* bcc Ta(100)/tetragonal HfO₂(001): r2SCAN+rVV10 with HSE06 band edges (remark: this method failed a lab check: a barrier's change between two metals on one substrate) electron barrier 1.78 eV, hole barrier 4.53 eV
* amorphous Ga2O3 on Ge: r2SCAN with hybrid band edges (remark: a learned potential made the glass; this method failed its lab check) electron barrier 0.398 eV, hole barrier 3.67 eV
* fcc Au(110) on top of cubic Y₃Al₅O₁₂(110): r2SCAN+rVV10 shortest distance across 2.09 Å
* hexagonal TaB₂(0001) on top of hexagonal Ti₂GaC(0001): r2SCAN+rVV10 work of separation 7.55 J/m², shortest distance across 2.36 Å, contact potential 1.49 eV
* triclinic HfZrO₄(001) [baddeleyite (001)]/cubic MgTe₂(100) heterojunction: r2SCAN+rVV10 with HSE06 band edges valence offset (film less substrate) -3.46 eV, conduction offset (film less substrate) 0.17 eV
* rhombohedral AlF₃(011̄2) on top of cubic TaN(100): r2SCAN+rVV10 (remark: an idealized interface; this method failed its lab check) inverse interface capacitance with relaxed ions -2.6 m²/F, added equivalent oxide thickness with relaxed ions -0.9 Å
* P42/mnm SnO2(110) on P41212 TeO2(101): r2SCAN+rVV10 work of separation 0.79 J/m², shortest distance across 2.05 Å, interface dipole 0.91 eV
* Sn in place of Al or Ga at the interface of Al0.25Ga0.75N on GaN(0001), 2.85×10¹⁴ per cm²: DFT-r2SCAN energy relative to the main interface site (in place of Ga, in the interior of GaN) -0.03 eV, energy relative to the main interface site (in place of Ga, in the fifth atomic layer of GaN) -0.01 eV, energy relative to the main interface site (in place of Ga, in the third atomic layer of GaN) 0.00 eV, energy relative to the main interface site (in place of Ga, in the first atomic layer of GaN) 0.04 eV, energy relative to the main interface site (in place of Ga, in the second atomic layer of Al0.25Ga0.75N) 0.06 eV, energy relative to the main interface site (in place of Al, in the interior of Al0.25Ga0.75N) 0.11 eV
* O-terminated diamond(001) contacted by Pt: DFT-r2SCAN interface energy 0.66 J/m²
* a-HfO₂–crystalline Nb₃TiN₄ interface, with 4.5 interfacial O atoms per nm²: r2SCAN with HSE06 band edges (remark: a learned potential made the glass; doubtful) hole barrier 3.027 eV
* junction between Ge₀.₈₇₅Sn₀.₁₂₅ and Zn₀.₁₂₅Cd₀.₈₇₅S on a (110) Ge₀.₈₇₅Sn₀.₁₂₅ substrate: HSE06 + SOC (remark: this method failed a lab check: barrier for electrons) electron barrier from the first layer into the second -0.118 eV
* hexagonal MoTe₂(0001)/rhombohedral Sr₃P₂O₈(0001) heterojunction: r2SCAN+rVV10 with HSE06 band edges valence offset (film less substrate) 0.71 eV, conduction offset (film less substrate) -5.61 eV
* 2D heterostructure SnSe₂/ZrSe₃: r2SCAN+rVV10 with HSE06 band edges (remark: this method failed a lab check: barrier for holes) hole barrier from the lower sheet into the upper 0.672 eV
* Ge(001) contacted by ScIr: DFT-r2SCAN interface energy 0.62 J/m²
* PdSn3 on SiGe(110): r2SCAN with HSE06 band edges (remark: this method failed its lab check) electron barrier 0.79 eV, hole barrier 0.24 eV
* cubic ZnS(100) on top of tetragonal AlInAs₂(001) [zincblende (100)]: r2SCAN+rVV10 work of separation 0.66 J/m², shortest distance across 2.43 Å, interface dipole 0.32 eV
* a-Al₂O₃–Hf₃Fe interface: r2SCAN with HSE06 band edges (remark: a learned potential made the glass; doubtful) hole barrier 4.724 eV
* fcc Pt(111) on top of rhombohedral Sb₂Te₃(0001): r2SCAN+rVV10 (remark: this method failed a lab check: work of separation) work of separation 1.63 J/m²
* orthorhombic LaRh(010) on top of cubic TbHg(110): r2SCAN+rVV10 work of separation 1.67 J/m², shortest distance across 2.71 Å, contact potential -0.93 eV
* a-HfO₂–largely disordered HfTl interface, with 2 interfacial O atoms per nm²: DFT-r2SCAN (remark: a learned potential made the glass; this method failed its lab check) effective work function 3.544 eV
* cubic ZnSe(110)/cubic GaP(110) heterojunction: r2SCAN+rVV10 (remark: this method missed its lab check) conduction offset (film less substrate) -0.37 eV
* NiAl(110) on Na₂O(110): r2SCAN+rVV10 spacing 2.19 Å
* P6/mmm LaZn5(10-10) on Immm LiC(011): r2SCAN+rVV10 shortest distance across 1.99 Å, interface dipole 1.41 eV
* Ge(110) contacted by V₄As₃: DFT-r2SCAN interface energy 0.93 J/m²
* cubic BaSe(100)/SiO₂(001) (I4̄2d) heterojunction: r2SCAN+rVV10 with HSE06 band edges valence offset (film less substrate) 3.26 eV, conduction offset (film less substrate) -1.90 eV
* monoclinic HfSe₃(001)/tetragonal RbN₃(001) heterojunction: r2SCAN+rVV10 with HSE06 band edges valence offset (film less substrate) 0.15 eV, conduction offset (film less substrate) -4.58 eV
* junction between In₀.₂₅Ga₀.₇₅N and GaN on a (0001) ZnO substrate: HSE06 + SOC (remark: this method failed a lab check: barrier for holes) hole barrier from the first layer into the second 0.172 eV
* Gd on ZnS(110): r2SCAN with HSE06 band edges (remark: this method failed a lab check: a barrier's change between two contacts on one III–V crystal; this method failed a lab check: a barrier's change between two nitrides or other such compounds on Si or Ge; 4f levels left out) electron barrier 0.65 eV, hole barrier 2.71 eV
* cubic RuAl(100) on top of tetragonal Ta₂Se(001): r2SCAN+rVV10 work of separation 2.21 J/m², shortest distance across 2.35 Å, contact potential 0.67 eV
* trigonal Ag₂F(011̄1)/trigonal MgBr₂(0001): r2SCAN+rVV10 with HSE06 band edges (remark: this method failed a lab check: a barrier's change between two metals on one substrate) electron barrier 1.62 eV, hole barrier 3.84 eV
* 3C-SiC(001) contacted by Sc₃In: DFT-r2SCAN interface energy 1.17 J/m²
* CsCl-type NdZn(100) on top of cubic TiN(100): r2SCAN+rVV10 work of separation 1.60 J/m², shortest distance across 2.52 Å, contact potential 0.08 eV